Computed values

With HISS, we obtain for V_O near the orthorhombic Hf₀.₅Zr₀.₅O₂(100)/amorphous SiO₂ interface (a-SiO₂ side, 2.1 Å from interface 2, site with 2 Si nearest neighbors) (remark: one site in one model; not converged with the cell's size; the same calculation in HSE06 missed its lab check) an E(+2/0) − Ev, orthorhombic Hf₀.₅Zr₀.₅O₂ of 2.04 eV.

Calculations on the reaction Cl* + H* → HCl(g) (recombinative desorption) at the two atoms of one dimer (Si-Cl and Si-H) on Si(001)-(2×1), otherwise clean, 1 subsurface P atom under the site (2.36 nm² simulation cell) with r²SCAN+rVV10 (remark: this method missed its lab check on barriers; no saddle was found) yield an energy barrier of 2.98 eV.

Calculations on the reaction Ni(tmeda)Cl2(g) + H2(g) → Ni(s) + tmeda(g) + 2 HCl(g) (tmeda: tetramethylethylenediamine) with RPBE//rev-vdW-DF2 (remark: this method missed its lab check, putting depositions too far uphill) yield a reaction energy (electronic) of 0.32 eV, a ΔG at 200 °C with each gas at 1 bar of -0.67 eV, a ΔG at 300 °C with each gas at 1 bar of -0.86 eV and a ΔG at 400 °C with each gas at 1 bar of -1.04 eV.

With r²SCAN+rVV10 on rev-vdW-DF2 geometries, we obtain for an ordered monolayer of the thiol C18H38S (R-SH → RS* + H*, R = octadecyl, H* on a surface anion) on bare GaN(10-10) (4.06 molecules per nm², 2 per cell) (remark: not checked against measurements) a SAM formation energy per molecule vs the unfunctionalized surface and gas-phase precursor (negative if exothermic) of -4.42 eV.

With r²SCAN ΔSCF on r²SCAN+rVV10 geometries, we obtain for a surface F atom (bonded to Al; 0.3 Å above the adsorbate-free surface's top heavy atom) beside intact adsorbed NH3 on a-Al₂O₃ with F coverage of 7.2 nm⁻² (adsorbate coverage of 0.90 per nm²) (remark: its lab check passed, but had no case like this; one small patch, and a learned potential made the glass; the surface is metastable, as it has a lower form; a bond of the surface opens) a F 1s BE (vs. E_vac of the adsorbate-free surface, one-point calibration to experiment) of 691.42 eV.

With ωB97X-D3(BJ), we obtain for the gas-phase protolysis WCl5 + HN(CH3)2 → W(N(CH3)2)Cl4 + HCl a ΔS_rxn at 298 K and 1 bar of -12.4 J/(mol K) and a reaction zero-point energy change ΔE_ZPE of -12.2 kJ/mol.

With harmonic transition-state theory on rev-vdW-DF2, we obtain for the reaction Sc(CH3C(CH2)CH3)Cp2* → ScCp2* + CH3C(CH2)CH3* on Al/Sc-terminated Al3Sc(111) (remark: this method missed its lab check on barriers; the path may rise further; only an estimate, as no saddle converged) a log10(k1/s⁻¹), forward step, T = 200 °C of 11.8, a log10(k1/s⁻¹), forward step, T = 300 °C of 11.9, a log10(k1/s⁻¹), forward step, T = 400 °C of 11.9 and a log₁₀(k_−1/s⁻¹), reverse step, per site with θ = 1 for each reacting adsorbate, T = 300 °C of 6.2.

With r²SCAN + Landauer transport, we obtain for the bcc W(110) / 12.3 S atoms per nm² / bcc W(110) junction (listed from the bottom up, close-packed rows parallel) (remark: this method missed its lab check on sharp joins of pure metals; an idealized interface) an area-specific resistance of 37.7 fΩ m², a mean electron reflectance of 96.8 % and a conductance per area from the Landauer formula of 0.02571 ×10¹⁵ S/m².

With r2SCAN, we obtain for an O atom (bonded to 4 In at 2.08 to 2.23 Å) in amorphous InGaO_x (In/Ga = 3/1) (defect-free, melt-quenched sample 3) (remark: such values missed their lab check; a learned potential made the glass) a ¹⁷O quadrupolar coupling constant C_Q of -2.32 MHz and an asymmetry parameter of the nuclear quadrupole interaction of 0.35.

Calculations on 1,3-diisopropylimidazol-2-ylidene adsorbed on clean Mo(110) surface (1.12 nm² periodic slab model) with optB88-vdW//r²SCAN+rVV10 (remark: not checked against measurements) yield a molecular ΔE_ads (negative for binding) of -3.43 eV.

Calculations on one additional H atom incorporated in an amorphous Ti₄₂Si₈N₅₀ matrix (in one cell, at the most stable site, with nearby atoms Si 1.50, Ti 2.19, N 2.40 Å away, without zero-point energy) with RPBE on rescaled r²SCAN geometries (remark: not checked against measurements; the glass itself settled at a site, which makes this unsure; a learned potential made the glass) yield an E_sol (most stable site, per atom, vs. H₂ gas) of -0.61 eV.

Calculations on an I atom (bonded to C, and to Hf of the surface) of intact adsorbed EtI on OH-terminated m-HfO₂(1̄11) (terminal OH: 2.3 nm⁻², bridging OH: 2.3 nm⁻²) (adsorbate coverage of 0.76 per nm²) with r²SCAN ΔSCF on r²SCAN+rVV10 geometries (remark: its lab check passed, but had no case like this) yield an I 3d5/2 BE (vs. E_vac of the adsorbate-free surface, one-point calibration to experiment) of 625.99 eV.

Calculations on tetrakis(dimethylamido)hafnium adsorbed on a full inhibitor layer of butanethiol (bound by BuSH + OH* → C4H9S* + H2O; 5.2 per nm²) on amorphous InGaZnO₄ with 6.9 OH/nm² (lateral cell area 1.16 nm², under 10 Pa of gas) with transition-state theory on HSE06-D3(BJ)//r²SCAN+rVV10 (remark: not checked against measurements; one patch of a glass that a learned potential made; the slab has a lower form; with estimated vibrations) yield a log10 of the equilibrium site occupancy (fraction of sites) by the intact molecule at 250 °C, neglecting reactions of -9.0.

With r2SCAN, we obtain for a nearest-neighbor Oᵢ–Zr_Si pair in α-quartz O₂Si (P3₂21) (charge state -2) a q_Bader(O) for one atom 3.2 Å from the defect center of -1.48 e, a q_Bader(Si) for one atom 3.3 Å from the defect center of 3.22 e, a q_Bader(O) for one atom 3.6 Å from the defect center of -1.62 e, a Bader charge of one O atom 3.8 Å from the defect center (lower value of the 2 types at that distance) of -1.60 e, a net Bader charge of one oxygen atom located 3.8 Å from the center of the defect, for the higher-valued of 2 kinds of site there of -1.52 e and a q_Bader(Si) for one atom 3.8 Å from the defect center of 3.24 e.

Calculations on N penetration into Pt(111) (N overlayer of areal density 4.2 nm⁻² (2 atoms per cell), most weakly held atom penetrating from its optimal site on the surface to its optimal site no more than 2.15 Å beneath it, remainder left adsorbed) with rev-vdW-DF2 + harmonic transition-state theory (remark: not checked against measurements; metastable, as a structure with two adatoms bonded lies lower) yield a log₁₀ rate constant (s⁻¹) at 200 °C of 3.4, a log₁₀ rate constant (s⁻¹) at 300 °C of 5.0 and a log₁₀ rate constant (s⁻¹) at 400 °C of 6.2.

Calculations on an O vacancy near the interface of Al2O3 on Al0.25Ga0.75N(0001) (1.1 Å into the amorphous Al2O3 from interface 2, the N face, (000-1), of Al0.25Ga0.75N against Al2O3, at a site bonded to 3 Al, Fermi level at the VBM of Al0.25Ga0.75N, against O2 molecules) with HSE06 (remark: one site in one model; the defect moves or rebonds away from this site; not converged with the cell's size; not checked against measurements) yield a formation energy for a defect charge of -2 of 14.18 eV.